compound & system & functional & remark & transition-state energy (relative to the separated reactants) [eV] & activation barrier (from the adsorbed state) [eV] \\
\hline
methylated amorphous SiO$_{2}$ as a model for SiOCH, with 2.8 Si–CH$_{3}$ nm⁻² and 1.4 OH nm⁻² & reaction [C4H9O3P]H* + RuO4 → [C4H9O3P]ORuO2(OH)* at a full inhibitor layer of butylphosphonic acid (bound by BuPO3H2 + OH* → PC4H10O3* + H2O; 0.7 per nm²), 1.45 nm² cell & ωB97M-V//r2SCAN+rVV10 & not checked against measurements; its electronic state is in doubt; one patch of a glass that a learned potential made; the slab may have a lower form & 0.73 & 1.13 \\